{"formula": "MnCo4Ga3", "sg": "R-3m", "case": "Al substituting for Ga (14-fold site), 1 in 12", "xc": "GGA-PBEsol", "remark": "doubtful: the average over energy may be far from the value at the Fermi level itself, and can even change the other way", "spin polarisation near the Fermi level [%]": 33.51}
{"formula": "tetragonal Pd₆VTa", "sg": "#123", "case": "niobium-on-tantalum substitution (Nb(Ta)), substitution level 1/4", "xc": "WC", "remark": "doubtful: the average over energy may be far from the value at the Fermi level itself, and can even change the other way", "spin polarisation near the Fermi level [%]": 78.35}
{"formula": "CrSnO2", "sg": "P63/mmc", "xc": "r2SCAN+rVV10", "spin polarisation near the Fermi level [%]": 8.89, "largest spin moment on one atom [μB]": 2.619}
{"formula": "L10 CuAu", "sg": "#123", "case": "cobalt-on-copper substitution (CoCu), substitution level 1/16", "xc": "DFT-LDA", "remark": "doubtful", "spin polarisation near the Fermi level [%]": -28.27}
{"formula": "L12 Pt₃Mn", "sg": "#221", "case": "cobalt-on-manganese substitution (CoMn), substitution level 1/8", "xc": "optB88-vdW", "spin polarisation near the Fermi level [%]": 13.06, "net spin moment of the cell [μB]": 32.24, "largest spin moment on one atom [μB]": 3.696}
{"formula": "tetragonal Pd₅MnMg₄ (110)", "sg": "#123", "case": "4.3 Å thin film", "xc": "r2SCAN+rVV10", "remark": "not the ground state", "spin polarisation near the Fermi level [%]": -5.04, "largest spin moment on one atom [μB]": 4.375}
{"formula": "ScTbGe", "case": "(001) film, ≈8 Å thick, Tb → Er substitution at the outermost Tb sites", "xc": "GGA-PBEsol", "spin polarisation near the Fermi level [%]": -90.05, "largest spin moment on one atom [μB]": 2.411}
{"formula": "PtCo3Rh2Al6", "sg": "Amm2", "xc": "r²SCAN", "remark": "doubtful", "spin polarisation near the Fermi level [%]": 43.15}
{"formula": "tetragonal Ni₂RuMgC", "sg": "#123", "case": "iron-on-ruthenium substitution (FeRu), substitution level 1/6", "xc": "r2SCAN+rVV10", "spin polarisation near the Fermi level [%]": 7.95, "net spin moment of the cell [μB]": 1.393, "largest spin moment on one atom [μB]": 2.181}
{"formula": "tetragonal V₂ZnO₄", "sg": "#141", "case": "lead-on-zinc substitution (Pb(Zn)), substitution level 1/4", "xc": "r²SCAN", "remark": "not the ground state", "spin polarisation near the Fermi level [%]": 99.99, "net spin moment of the cell [μB]": 16, "largest spin moment on one atom [μB]": 1.701}
{"formula": "cubic GaCr₄AuS₈", "sg": "#216", "case": "cadmium-on-gold substitution (CdAu), substitution level 1/4", "xc": "HSE", "remark": "not the ground state; doubtful", "spin polarisation near the Fermi level [%]": -12.83}
{"formula": "tetragonal Co₂CaB₂N (100)", "sg": "#139", "case": "6.9 Å thin film", "xc": "rMS-RPBEl", "remark": "doubtful", "spin polarisation near the Fermi level [%]": -19.26}
{"formula": "tetragonal CrMoNb₆ (100)", "sg": "#139", "case": "6.8 Å thin film", "xc": "r²SCAN", "remark": "doubtful", "spin polarisation near the Fermi level [%]": 10.43, "largest spin moment on one atom [μB]": 3.225}
{"formula": "cubic AlRh₂Mn (110)", "sg": "#225", "case": "4.2 Å thin film", "xc": "GGA-PBEsol", "remark": "doubtful", "spin polarisation near the Fermi level [%]": 37.16}
{"formula": "Ni13Au3", "sg": "Amm2", "case": "Li substituting for Au (next to 2 Au and 10 Ni), 1 in 6", "xc": "r²SCAN", "remark": "doubtful: the average over energy may be far from the value at the Fermi level itself, and can even change the other way", "spin polarisation near the Fermi level [%]": -72.37}
{"formula": "cubic Ga₁₂FeY₄", "sg": "#229", "case": "neutral yttrium-site vacancy (VY), 34-atom simulation cell", "xc": "r²SCAN", "spin polarisation near the Fermi level [%]": -12.96, "largest spin moment on one atom [μB]": 2.396}
{"formula": "Ni3In", "sg": "Pm-3m", "case": "Sb substituting for In, 1 in 8", "xc": "optB86b-vdW", "remark": "doubtful: the average over energy may be far from the value at the Fermi level itself, and can even change the other way", "spin polarisation near the Fermi level [%]": -20.59}
{"formula": "MnRhSb", "sg": "F-43m", "case": "(110) surface, 6.4 Å film", "xc": "GGA-PBEsol", "remark": "doubtful", "spin polarisation near the Fermi level [%]": -12.13}
{"formula": "AlCo₂Ti", "case": "(100) film, about 9 Å thick, orientation given in the ordered crystal's axes, with nickel in place of the outermost aluminum", "xc": "r²SCAN", "remark": "doubtful", "spin polarisation near the Fermi level [%]": -25.19, "largest spin moment on one atom [μB]": 1.471}
{"formula": "orthorhombic Mn₂CaNP (100)", "sg": "#63", "case": "7.1 Å thin film", "xc": "HSE", "remark": "doubtful", "spin polarisation near the Fermi level [%]": 82.66}
{"formula": "lacunar spinel GaMo₄S₈", "sg": "#216", "case": "tungsten-on-molybdenum substitution (WMo), 25% W substitution", "xc": "GGA-PBEsol", "remark": "doubtful: the smearing may have much effect on the result", "spin polarisation near the Fermi level [%]": -4.17, "net spin moment of the cell [μB]": 0.427, "largest spin moment on one atom [μB]": 0.077}
{"formula": "tetragonal NiPt₂Mg (100)", "sg": "#139", "case": "7.8 Å thin film", "xc": "r²SCAN", "remark": "doubtful", "spin polarisation near the Fermi level [%]": -43.68}
{"formula": "α-VSr₂O₄", "case": "tantalum-on-vanadium substitution (Ta(V)), substitution level 1/5", "xc": "r²SCAN", "spin polarisation near the Fermi level [%]": 96.87, "net spin moment of the cell [μB]": 5, "largest spin moment on one atom [μB]": 1.008}
{"formula": "tetragonal Ga₂TiHf₂", "sg": "#127", "case": "silicon-on-gallium substitution (SiGa), substitution level 1/12", "xc": "GGA-PBEsol", "remark": "doubtful: the cells may be in different spin or electronic states, so their differences needn't come from the stated change", "spin polarisation near the Fermi level [%]": 0.06, "net spin moment of the cell [μB]": 2.84, "largest spin moment on one atom [μB]": 0.556}
{"formula": "cubic Ni₃Rh (111)", "sg": "#221", "case": "8.2 Å thin film", "xc": "vdW-DF-cx", "spin polarisation near the Fermi level [%]": -50.13, "largest spin moment on one atom [μB]": 0.720}
{"formula": "orthorhombic CuNi (100)", "sg": "#62", "case": "10.5 Å thin film", "xc": "GGA-PBEsol", "remark": "doubtful", "spin polarisation near the Fermi level [%]": -46.87}
{"formula": "TaFeB4", "sg": "P6/mmm", "case": "(11-20) surface, 6.2 Å film", "xc": "r²SCAN", "spin polarisation near the Fermi level [%]": 2.10, "largest spin moment on one atom [μB]": 2.043}
{"formula": "hexagonal Co₃Si", "sg": "#194", "case": "magnesium-on-silicon substitution (MgSi), substitution level 1/6", "xc": "AM05", "spin polarisation near the Fermi level [%]": -55.30, "net spin moment of the cell [μB]": 19.69, "largest spin moment on one atom [μB]": 1.148}
{"formula": "tetragonal Ga₄NiTi₅ (110)", "sg": "#123", "case": "3.9 Å thin film", "xc": "GGA-PBEsol", "spin polarisation near the Fermi level [%]": -19.33, "largest spin moment on one atom [μB]": 0.758}
{"formula": "tetragonal Pt₂MnTa (100)", "sg": "#139", "case": "3.9 Å thin film", "xc": "DFT-LDA", "spin polarisation near the Fermi level [%]": -18.51, "largest spin moment on one atom [μB]": 3.726}
{"formula": "tetragonal SnAu₂Gd₂ (100)", "sg": "#127", "case": "3.9 Å thin film", "xc": "LDA+U", "spin polarisation near the Fermi level [%]": 14.22, "largest spin moment on one atom [μB]": 6.979}
{"formula": "tetragonal Ni₂PtFe₃ (110)", "sg": "#123", "case": "5.5 Å thin film", "xc": "HSE", "remark": "doubtful", "spin polarisation near the Fermi level [%]": -47.03}